First-principles data

Task: estimate the DFT-HSE06 result for vanadium (V, which isn't a vacancy) on Zr's site in ZrO2 (space group P42/nmc) (remark: less sure for a partly filled d or f shell; a charge may not be stable; the host's gap may be too narrow; this method missed its lab check).
Answer: E(+/0) - E<sub>VBM</sub> 2.71 eV, E<sub>CBM</sub> - E(+/0) 3.03 eV, E(0/−) - E<sub>VBM</sub> 2.89 eV and E<sub>CBM</sub> - E(0/−) 2.85 eV

Task: estimate the r2SCAN+rVV10 with HSE06 band edges result for the point defect Au<sub>W</sub> in 2H-tungsten(IV) sulfide (remark: spin-orbit coupling matters here, and is left out; less sure for a partly filled d or f shell).
Answer: E(+/0) - E<sub>VBM</sub> 0.14 eV, E<sub>CBM</sub> - E(+/0) 1.44 eV, E(0/−) - E<sub>VBM</sub> 0.61 eV and E<sub>CBM</sub> - E(0/−) 0.97 eV

Task: estimate the DFT-r2SCAN result for a vacancy of Zn next to interstitial H in InGaZnO4 (space group P2/m) (with its cations ordered, net spin 1 μB at charge 0 and 0 μB at charge -1) (remark: one charge is never the lowest (negative U); this method missed its lab check).
Answer: E(0/−) - E<sub>VBM</sub> 0.15 eV and E<sub>CBM</sub> - E(0/−) 1.64 eV

Q: What does HISS give for Te on O's site in β-Ga2O3 (space group C2/m) (on the O site with 3 Ga neighbours at a mean 1.91 Å, net spin 1 μB at charge +3 and 0 μB at charge +2) (remark: one charge is never the lowest (negative U); this method missed its lab check)?
A: The E(3+/2+) - E<sub>VBM</sub> is 1.95 eV and the E<sub>CBM</sub> - E(3+/2+) is 3.44 eV.

Task: estimate the DFT-HSE06 result for the point defect C<sub>O</sub> in monoclinic hafnium(IV) oxide (space group P2<sub>1</sub>/c) (O site with 4 Hf ligands, mean bond length 2.20 Å, net spin moment 1 μB when the charge is -1 and 0 μB when it is -2) (remark: one charge is never the lowest (negative U)).
Answer: E(−/2−) - E<sub>VBM</sub> 2.98 eV and E<sub>CBM</sub> - E(−/2−) 2.74 eV

Task: estimate the dielectric-dependent range-separated hybrid r2SCAN result for Ni on Se's site in free-standing monolayer InSe (remark: the same atoms are lower as another defect; such values missed their lab check).
Answer: E(+/0) - E<sub>VBM</sub> 1.02 eV, E<sub>CBM</sub> - E(+/0) 2.16 eV, ε(+1/0) − E<sub>vac</sub> -5.93 eV, E(0/−) - E<sub>VBM</sub> 2.48 eV, E<sub>CBM</sub> - E(0/−) 0.69 eV and ε(0/-1) − E<sub>vac</sub> -4.46 eV

Task: estimate the r2SCAN+rVV10+SOC result for Sn on Se's site in free-standing monolayer SnSe (puckered) (remark: such values missed their lab check).
Answer: E(0/−) - E<sub>VBM</sub> 0.81 eV, E<sub>CBM</sub> - E(0/−) 0.49 eV, ε(0/-1) − E<sub>vac</sub> -3.83 eV, E(−/2−) - E<sub>VBM</sub> 1.22 eV, E<sub>CBM</sub> - E(−/2−) 0.09 eV and ε(-1/-2) − E<sub>vac</sub> -3.43 eV

Q: What does rev-vdW-DF2 give for in-plane P_Se + V_Se pair in a suspended 2H-WSe<sub>2</sub> monolayer (remark: depends on the cell's size; such values missed their lab check)?
A: The E(+/0) - E<sub>VBM</sub> is -0.28 eV, the E<sub>CBM</sub> - E(+/0) is 1.88 eV and the ε(+1/0) − E<sub>vac</sub> is -5.59 eV.